First-principles data

polar o-Hf₀.₅Zr₀.₅O₂ co-doped with cation-site Y (12.5%) and anion-site F (6.25%), cell and ions relaxed to zero stress, single Hf₁₄Zr₁₄Y₄O₆₀F₄ SQS cell / DFT-LDA (remark: not checked against measurements) / tr(ε∞)/3: 5.05
amorphous InGaZnO₄ network, reaction Zn-O + CH3OH → Zn-OCH3 + H-O of one molecule with one Zn-O bond, at one 2.05 Å bond chosen for a low-lying TS, where the attacked Zn has 4 O neighbors and the leaving O has 2 Ga and 2 Zn, at 99°, 113° and 126° to the bond / rev-vdW-DF2 on r2SCAN+rVV10 geometries (remark: the same calculation in r2SCAN+rVV10 missed its lab check on reaction energies; a learned potential made the glass; other bonds change too; the search is unsure in glasses with a metal; the molecule falls apart with no barrier) / reaction energy ΔE referenced to the isolated molecule and the bare glass, negative if favorable: 0.92 eV
interstitial H near the interface of Si₃N₄ on the polar faces of Al₀.₂₅Ga₀.₇₅N, a-Si₃N₄ on N-face Al₀.₂₅Ga₀.₇₅N(0001̄), interface 2, 5.7 Å into the Si₃N₄, q = +1: bonded to 1 N, q = -1: bonded to 1 Si / HSE06 hybrid DFT (remark: one site in one model; a metastable level; its rebonding leaves an atom further out short of a bond; the defect moves or rebonds away from this site; the H stays a proton, with its electrons on the stack's own atoms; its depth differs with its charge; this method missed its lab check; includes rebonding) / configuration coordinate displacement ΔQ for the 0/-1 transition: 11.9 amu^½ Å
entrance-channel complex of the protolysis ZrCl₄(g) + HN(CH₃)₂(g) → Zr(N(CH₃)₂)Cl₃(g) + HCl(g), spin multiplicity 1 / ωB97M-V//ωB97X-D3(BJ) (remark: not checked against measurements) / H(298 K) − ΣH(free reactants, 298 K): -108.7 kJ/mol
ZrSe₂ under SnSSe (S-Sn-Se from the bottom), AbC AcB-stacked bilayer, registry given bottom first, anions in caps, strained to a shared lattice constant a / HSE06-D3(BJ) on r2SCAN+rVV10 geometries (remark: not checked against measurements) / ΔV (top vacuum − bottom vacuum): 325.3 mV
a 5-atom Bi cluster on bare TaC(100), unreacted with the surface / RPBE (remark: the same calculation in r2SCAN+rVV10 missed its lab check) / E(heaped or upright) − E(flat-lying): -0.23 eV
Hf₀.₅Zr₀.₅O₂ (polar orthorhombic, No. 29) doped with Al and W on 6.25% and 3.12% of the cation sites respectively, no applied stress, Zr₁₅Hf₁₄Al₂WO₆₄ quasirandom supercell (one configuration), homogeneous reversal via polar-spacer layer interchange / DFT-LDA (remark: not checked against measurements; the band's highest image may be no saddle; another path to the same state is lower) / polarization switching barrier: 98.3 meV per formula unit
amorphous In-Ga-Zn-O (In:Ga:Zn = 2:3:1), O atom (bonded to 1 In, 1 Ga and 1 Zn at 1.81 to 2.10 Å), non-defective cell, melt-quench realization 3 / r2SCAN meta-GGA (remark: such values missed their lab check; a learned potential made the glass) / ¹⁷O quadrupole coupling C_Q (eQV_zz/h): 6.15 MHz / asymmetry parameter η of the electric field gradient tensor: 0.56
the aqueous cleavage of the Ge-H bond of GeH2(SiH3)-H (a cluster model of SiGe) by OH⁻ with N(CH3)4⁺, 3 further explicit waters, etchant at 1 mol/L, its parts already together, direct path with no adduct / PBE0-D3(BJ)/SMD//B3LYP-D4 (remark: this method missed its lab check; rough, as its top isn't a saddle; ωB97M-V's barriers for Ge and SiGe are far above those from measured etch rates) / overall free-energy barrier ΔG‡ (25 °C, largest climb from the reactants or any earlier minimum): 118.7 kJ/mol / log10 of the Eyring rate constant per bond (s⁻¹) at 25 °C and 1 M preassociated etchant: -8.0
cubic aluminum antimonide, Ti-for-Al substitution, defect conc. 1E20/cm3, q = -1, 2 unpaired e⁻, excl. free-carrier scattering / PBEsol (partly with r2SCAN force constants) + T-matrix and Boltzmann transport (remark: the same calculation in r2SCAN missed its lab check on dopants that give free carriers; the defect's scattering is probably a little low; leaves out scattering by the defect's spin or reorientation) / mean phonon scattering rate at 0.5 THz due solely to defect-induced IFC changes: 0.15 ns⁻¹ / mean phonon scattering rate at 1 THz due solely to defect-induced IFC changes: 4.7 ns⁻¹ / mean phonon scattering rate at 1.5 THz due solely to defect-induced IFC changes: 88 ns⁻¹ / mean phonon scattering rate at 2 THz due solely to defect-induced IFC changes: 56 ns⁻¹ / mean phonon scattering rate at 3 THz due solely to defect-induced IFC changes: 12 ns⁻¹
RuCp2 adsorbed on bare NiO(100), coverage 0.73 per nm², intact / HSE06-D3//r2SCAN+rVV10 (remark: not checked against measurements; no Hubbard U) / Ead (negative values indicate attraction to the surface): -0.76 eV
amorphous In-Ga-Zn oxide (In:Ga:Zn = 5:1:3), In atom (bonded to 6 O; 3.98 Å from the defect) at interstitial H (charge -1; as H on metal; nearest metals Zn at 1.7 Å, In at 1.9 Å, In at 2.7 Å, In at 3.3 Å and Ga at 3.3 Å) / LAK on r2SCAN geometries (remark: such values missed their lab check, which had only other elements; a learned potential made the glass; usually not the lowest form at this charge) / ¹¹⁵In nuclear quadrupole coupling constant (C_Q): 91 MHz